Computed values

- wurtzite GaN, substitutional Ru on the Ga site (RuGa), charge +2, spin 1/2, about Cs symmetry, nucleus: Ga with 4 N at 1.92 to 2.05 Å, 3.24 Å from the atom with the most spin, mean of 2 alike: r2SCAN on HSE06 geometries quadrupole coupling eQVzz/h of ⁶⁹Ga 31.2 MHz, net spin on the atom (in its Voronoi cell) 0.012 electrons